Task: estimate the r2SCAN+rVV10 result for rhombohedral Zr$_{12}$MgCaO$_{26}$ (R$\bar{3}$).
Answer: net magnetization 0.00 μ_B/atom